Simulation summary

PET-MAD-S 1.6 (machine-learned potential) run on Ga2IrBa (11-20) (R-3m, No. 166), 12.8 Å film finished: surface energy γ = 1.05 J m⁻²
PET-OMat-S (machine-learned potential) run on Zn4Pd2Y (1 0 0) (P42/mnm, No. 136), 11.0 Å film finished: surface energy γ = 1.25 J m⁻²